DFT results

crystal	symmetry	system	theory	remark	result
K–Pt pair (neutral atoms, isolated)	-	lowest-energy state found, with respect to the isolated atoms	scalar-relativistic PBE0	not checked against measurements	V(r = 0.3 Å) 8502.1 eV; V(r = 0.35 Å) 5708.9 eV; V(r = 0.4 Å) 3941.8 eV; V(r = 0.45 Å) 2781.5 eV; V(r = 0.5 Å) 2011.5 eV; V(r = 0.6 Å) 1123.8 eV
SiO2	No. 152	α-quartz type, under purely uniaxial tensile stress along [2-1-13]	RPBE	not checked against measurements; the indices depend on the axes' setting, which may be turned 180° about c from the usual one; the crystal gives way abruptly	critical engineering strain εc at peak tensile stress 27.5 %
polar orthorhombic (Pca21) Hf0.5Zr0.5O2 with Ga on 6.25% of the cation sites and compensating vacancies on 1.56% of the O sites	-	(001) film at +1% biaxial strain, one quasi-random Hf15Zr15Ga2O63 cell, uniform polarization reversal with the polar and spacer layers swapping roles	HSE06 on r2SCAN+rVV10 geometries	not checked against measurements; may be too low, as this method's own top may lie elsewhere	energy barrier for polarization reversal 14.1 meV per formula unit
Al5Mo	R-3c	-	LAK	not checked against measurements	AFS (sum of spin-up and spin-down) 14.2 Å⁻²; average Fermi velocity 7.01 ×10⁵ m/s; g(EF), electronic density of states per atom at the Fermi level 0.234 states/(eV atom)
β-Si3N4	-	O incorporated on the N sublattice, ground-state configuration in each charge state	HSE06 hybrid DFT	not checked against measurements	formation energy change ΔE_form at the VBM for defect charge +1 and a -1.5% hydrostatic change in cell volume -28 meV; formation energy change ΔE_form at the VBM for defect charge +1 and a +1.5% hydrostatic change in cell volume 26 meV; E_form(ε_biax = -2%) − E_form(ε_biax = 0), (001) plane, q = +1, EF = EV -76 meV; E_form(ε_biax = +2%) − E_form(ε_biax = 0), (001) plane, q = +1, EF = EV 45 meV; E_form(ε = -1%) − E_form(ε = 0), uniaxial σ ∥ [100], q = +1, EF = EV, lowest-energy orientation -8 meV; E_form(ε = +1%) − E_form(ε = 0), uniaxial σ ∥ [100], q = +1, EF = EV, lowest-energy orientation 9 meV
reaction Ru(CH2CHCHCH2)(CO)3(g) + 1/3 (CH3)3CNH2(g) → Ru(s) + CH2CHCHCH2(g) + 5/6 CH3CCH(g) + 3/2 CO2(g) + 1/3 HCN(g)	-	-	CCSD(T) with measured sublimation enthalpies	-	ΔHr at 298 K 1.71 eV
Si DB with Si_2O backbonding near the Al2O3/Si(001) interface	-	0.6 Å into the Si from interface 1, the upper (001) face of Si against Al2O3, total charge 0, reaction: Si• + NH3 → Si-NH2 + H	HSE06 hybrid DFT	one path at one site in one model; the bonds that change differ from those named; the released atom ends up bonded, not free; not checked against measurements	reverse activation energy 0.26 eV
OH⁻ formation from gaseous CrO(OH) by electron-induced ion-pair dissociation, leaving CrO⁺	-	-	r2SCAN-D4//ωB97X-D3(BJ)	not checked against measurements	minimum energy thermochemically required for the reaction at 0 K 11.37 eV
elementary step SiIN(C(CH3)(NCH3))(CH3)* → I* + SiN(C(CH3)(NCH3))(CH3)* over Si-terminated RhSi(011) (structure type MnP, b < a < c setting)	-	-	r2SCAN+rVV10//rev-vdW-DF2	the same calculation in rev-vdW-DF2 missed its lab check	activation energy from the adsorbed reactant 0.29 eV
ferroelectric orthorhombic (Pca2_1) HfO2 with 1.56% uncompensated oxygen vacancies (per O site)	-	epitaxial (111) film, in-plane biaxial strain of -2%, Hf32O63 supercell	r2SCAN+rVV10	-	V/N_cation 32.23 Å3; ⟨δ_polar⟩ of the anions from fluorite sites 0.307 Å; average in-plane normal stress, (σ1 + σ2)/2, tension positive -9.1 GPa
a single Mo adatom on Cu(100) with Si in a quarter of its top layer	-	-	r2SCAN+rVV10	the adatom is metastable, as it's lower once it enters or rearranges the surface; functionals disagree on its spin; the added element's arrangement is assumed	ΔEex (exchange with a surface atom) -0.957 eV
amorphous InGaZnO4 of low density (4.75 g/cm³)	-	O atom (of a hydroxyl; neighbours In at 2.22 Å (which has 5 O), In at 2.27 Å (5 O), In at 2.33 Å (5 O); H at 0.980 Å; 0.98 Å from the defect) at an O vacancy holding two H (charge +2; as one H on metal and a hydroxyl; the missing O was bonded to 2 In, 1 Ga and 1 Zn; nearest metals Ga at 1.9 Å, In at 2.2 Å, In at 2.6 Å, Zn at 2.6 Å and Zn at 3.5 Å)	LAK ΔSCF on r2SCAN geometries	a learned potential made the glass; without the cell's charged background, about 0.2 eV higher per unit of positive charge	EB(O 1s) − ⟨EB(O 1s, defect-free film)⟩ 2.05 eV
aqueous [MoOF4(OH)]²⁻	-	octahedral, doublet	B3LYP-D4/C-PCM with no outer waters	-	shortest bonded Mo–F distance 1.981 Å; longest bonded Mo–F distance 2.055 Å; length of the terminal Mo–oxo bond 1.707 Å; d(Mo–OH) 1.978 Å
bare W(110)	-	reaction Ru(EtCp)2 → C14H17Ru* + H* (by C-H scission; Ru(EtCp)2 = bis(ethylcyclopentadienyl)ruthenium) at a full inhibitor layer of butylphosphonic acid (bound by BuPO3H2 → PC4H10O3* + ½ H2; 5.4 per nm²), less one molecule per cell,, 1.48 nm² cell	rev-vdW-DF2//r2SCAN+rVV10	not checked against measurements; the reference layer relaxed to a lower form	energy change of reaction from isolated reactants to adsorbed products 1.33 eV
B-Ta2O5	No. 15	Ga incorporated on the Ta sublattice, each chemical potential set to the energy per atom of the pure element	HSE06 hybrid DFT	a hybrid suits this metal reservoir poorly; not checked against measurements	defect formation enthalpy with the Fermi energy at midgap 5.92 eV; defect charge state q (EF at midgap) -2 e; charge-state 0 formation energy (EF at the VB maximum) 8.25 eV; charge-state -1 formation energy (EF at the VB maximum) 9.41 eV; charge-state -2 formation energy (EF at the VB maximum) 10.68 eV
Σ9(771)/(-5-57)[1-10] asymmetric tilt grain boundary of fcc aluminum	-	-	RPBE	the same calculation in r2SCAN missed its lab check	γGB 0.446 J m-2
C14 Laves phase CsNa2	No. 194	DFT-r2SCAN optimised crystal structure	r2SCAN + Boltzmann transport with a constant mean free path	not checked against measurements	three-axis average of the transverse orbital MR at a field-mean free path product of 100 T nm 3.0 %; three-axis average of the transverse orbital MR at a field-mean free path product of 1000 T nm 70 %; three-axis-averaged longitudinal orbital magnetoresistance at Bλ = 100 T·nm 0.82 %; three-axis-averaged longitudinal orbital magnetoresistance at Bλ = 1000 T·nm 10 %
initial complex formed between InF3 and HCl in the gas phase before protolytic cleavage to InClF2 and HF	-	singlet state	PBE0-D3(BJ)//ωB97X-D3(BJ)	not checked against measurements	relative enthalpy at 298 K (vs. separated reactants) -48.3 kJ mol⁻¹
bcc Mo	-	defect pair of a vacancy and a substitutional Mg impurity, ground-state configuration along the migration path	r2SCAN meta-GGA	a rival form or path lies close; the same calculation in PBEsol missed its lab check	V_rel -4.1 Å3
monoclinic Ga2O3	-	C incorporated on the Ga sublattice, tetrahedrally coordinated Ga site, q = +1, C displaced from the site after relaxation, defect density 1e20 cm⁻³, without free-carrier scattering, orientation-averaged	PBEsol (partly with r2SCAN force constants) + T-matrix and Boltzmann transport	the same calculation in r2SCAN missed its lab check on dopants that give free carriers; the defect's scattering is probably a little low	κ_lat at 300 K with the defect modeled as a pure force-constant perturbation 13.7 W m-1 K-1
gas-phase reaction Ni(dmamp)2 + NH3 → Ni(NH2)(dmamp) + Hdmamp	-	dmamp: 1-dimethylamino-2-methyl-2-propoxo	transition-state theory on r2SCAN-D4//PBE0-D3(BJ)	not checked against measurements; the saddle lies below the separated products; a ground state's spin is unsure; the program warned about an electronic state; the products need a change of spin; the barrier from the reactants' complex may be much higher	log10 k_eff (s⁻¹) per molecule at 100 Pa co-reactant pressure and 200 °C -6.4; log10 k_eff (s⁻¹) per molecule at 100 Pa co-reactant pressure and 300 °C -4.8; log10 k_eff (s⁻¹) per molecule at 100 Pa co-reactant pressure and 400 °C -3.7
interstitial molecular O2 in amorphous In-Ga-Zn-O with In:Ga:Zn of 1:2:1	-	charge 0, as a triplet O2 molecule, with O bonded to no metal, and O bonded to Zn at 2.32 Å	r2SCAN meta-GGA	a learned potential made the glass	distance between the two bonded oxygen atoms 1.221 Å; highest harmonic vibrational frequency of the defect atoms (host fixed) 1452 cm^-1; average Bader effective charge of the O in question -0.11 e
gas-phase dissociation Si(OEt)3 → Si(OEt)2 + OEt	-	-	r2SCAN-D4//ωB97X-D3(BJ)	not checked against measurements; a structure keeps a stray imaginary mode	BDE(0 K) 2.87 eV
Σ51 (551)[1-10] symmetric tilt grain boundary in CsCl-type RhAl	-	-	r2SCAN meta-GGA	-	largest interstitial site radius, taken to the nearest atomic centre rather than the atom's surface 2.20 Å